Calculated properties

Co3Rh4Pt (R-3m) was studied in r2SCAN meta-GGA, where its computed E_g equals 0.00 eV. Within r2SCAN meta-GGA, Lu2Ge2O7 (P41212) is found to have a computed E_g of 4.31 eV.